| crystal | symmetry | case | method | remark | result |
|---|---|---|---|---|---|
| 4H-SiC | - | Ti–Cl complex (Ti_{Si}–Cl_{C}), 4H polytype, charge 0, spin 1/2, on the quasi-cubic site of C and the quasi-cubic site of Si, about Cs symmetry, nucleus: Si with 4 C at 1.84 to 1.94 Å, 2.7 Å from the atom with the most spin, mean of 2 alike | r2SCAN on HSE06 geometries | the ground state is unsure | net spin within the atom's Voronoi cell 0.020 electrons |
| HfO2 | Pca2_1 | substitutional Ti on the Hf site (Ti_{Hf}), charge -2, spin 1, about C1 symmetry, nucleus: Ti with 7 O at 2.15 to 2.40 Å, part of the defect and with the most spin | DD-PBE0 on HSE06 geometries | the electron may be partly the host's own | net spin within the atom's Voronoi cell 1.641 electrons |
| zinc-blende GaP | F-43m | Mg–Cd complex (Mg_{Ga}–Cd_{Ga}), charge -1, spin 1/2, about Cs symmetry, nucleus: P with 4 Ga at 2.36 to 2.37 Å, 7.72 Å from the atom with the most spin | DD-PBE0 on HSE06 geometries | - | net spin within the atom's Voronoi cell 0.031 electrons |
| ZB GaAs | - | substitutional Pt on the Ga site (Pt_{Ga}), charge +1, spin 1, about Cs symmetry, nucleus: Pt with 4 As at 2.42 to 2.44 Å, part of the defect and with the most spin | r2SCAN on HSE06 geometries | the ground state is unsure; sensitive to the k-mesh | net spin within the atom's Voronoi cell 0.587 electrons |
| diamond (C) | - | Rh on a lattice site (Rh_{C}), charge 0, spin 1/2, about C3v symmetry, nucleus: Rh with 12 C at 1.83 to 2.57 Å, part of the defect, 1.83 Å from the atom with the most spin | DD-PBE0 on HSE06 geometries | - | net spin within the atom's Voronoi cell 0.284 electrons |
| rutile SnO2 | P42/mnm | N on O's site next to N on O's site, charge -1, spin 1/2, about Cs symmetry, nucleus: Sn with 1 N at 2.02 Å and 5 O at 2.08 to 2.10 Å, 4.18 Å from the atom with the most spin, mean of 2 alike | PBEsol on HSE06 geometries | - | net spin within the atom's Voronoi cell 0.000 electrons |
| Si2N2O | Cmc2_1 | substitutional Mn on the Si site (Mn_{Si}), charge 0, spin 3/2, about C1 symmetry, nucleus: Si with 1 O at 1.62 Å and 3 N at 1.72 to 1.73 Å, 3.13 Å from the atom with the most spin | HSE06 | - | net spin within the atom's Voronoi cell 0.010 electrons; atomic s spin population ρ_s (PAW sphere) 0.003 electrons; integrated p spin density inside the atomic PAW sphere 0.005 electrons; atomic d spin population ρ_d (PAW sphere) 0.002 electrons |
| bixbyite In2O3 | - | substitutional Ir on the In site (Ir_{In}), charge +3, spin 3/2, on the In site with 6 O at a mean 2.18 Å, about S6 symmetry, nucleus: In with 6 O at 2.09 to 2.38 Å, 3.4 Å from the atom with the most spin, mean of 6 alike | HSE06 | - | net spin within the atom's Voronoi cell 0.007 electrons; integrated p spin density inside the atomic PAW sphere 0.004 electrons; atomic d spin population ρ_d (PAW sphere) 0.004 electrons |
| low quartz (SiO2) | - | Li–C complex (Li_{i}–C_{O}), charge 0, spin 1/2, about C1 symmetry, nucleus: Si with 3 O at 1.60 to 1.66 Å and 1 C at 1.86 Å, part of the defect, 1.86 Å from the atom with the most spin | PBEsol on HSE06 geometries | - | net spin within the atom's Voronoi cell 0.015 electrons |
| monoclinic ZrO2 | P21/c | Ni on Zr's site, charge +1, spin 1/2, about C1 symmetry, nucleus: Zr with 7 O at 2.03 to 2.47 Å, 2.47 Å from the atom with the most spin | r2SCAN on HSE06 geometries | a lower, rearranged state exists | net spin within the atom's Voronoi cell -0.008 electrons |
| zinc-blende InP | F-43m | As on In's site, charge +1, spin 1/2, about Td symmetry, nucleus: P with 4 In at 2.56 to 2.57 Å, 4.23 Å from the atom with the most spin, mean of 12 alike | r2SCAN on HSE06 geometries | - | net spin within the atom's Voronoi cell 0.011 electrons |
| monoclinic Ga2O3 | - | substitutional vanadium on the Ga site, charge 0, spin 1, on the Ga site with 6 O at a mean 2.00 Å, about Cs symmetry, nucleus: V with 6 O at 1.95 to 2.09 Å, part of the defect and with the most spin | r2SCAN on HSE06 geometries | - | net spin within the atom's Voronoi cell 1.841 electrons |
| diamond-cubic Ge | Fd-3m | Au on Ge's site, at the measured lattice, charge -2, spin 1/2, about Cs symmetry, nucleus: Ge with 4 Ge at 2.45 to 2.46 Å, 4.05 Å from the atom with the most spin, mean of 2 alike | HSE06 | sensitive to the k-mesh | net spin within the atom's Voronoi cell 0.031 electrons; atomic s spin population ρ_s (PAW sphere) 0.003 electrons; integrated p spin density inside the atomic PAW sphere 0.017 electrons; atomic d spin population ρ_d (PAW sphere) 0.001 electrons |
| HfZrO4 | Pc | vacancy–Ta complex (V_{O}–Ta_{Hf}), polar orthorhombic phase, Hf and Zr in alternate (001) planes, charge 0, spin 1/2, on the O site with 2 Hf and 2 Zr at a mean 2.19 Å, about C1 symmetry, nucleus: Zr with 6 O at 2.07 to 2.21 Å, 3.32 Å from the atom with the most spin | r2SCAN on HSE06 geometries | - | net spin within the atom's Voronoi cell 0.048 electrons |
| hexagonal GaN | - | Zn–Cd complex (Zn_{Ga}–Cd_{Ga}), charge -1, spin 1/2, about C1 symmetry, nucleus: Cd with 4 N at 2.15 to 2.22 Å, part of the defect, 2.22 Å from the atom with the most spin | PBEsol on HSE06 geometries | - | net spin within the atom's Voronoi cell 0.039 electrons |
| β-Si3N4 | - | substitutional vanadium on the Si site, charge -2, spin 3/2, about Cs symmetry, nucleus: Si with 4 N at 1.66 to 1.75 Å, 3.18 Å from the atom with the most spin, mean of 2 alike | PBEsol on HSE06 geometries | - | net spin within the atom's Voronoi cell 0.014 electrons |